{"compound": "Cl atom at the [1-210]-axis symmetric tilt grain boundary on the (20-21) plane of hcp Ru", "system": "solute swapped for a Ru atom 1.9 Å from the plane of the boundary, one per 0.72 nm² of boundary area", "method": "DFT-r2SCAN", "remark": "this method missed its lab check", "segregation energy from a substitutional site in bulk Ru (negative if bound) [eV]": -0.41}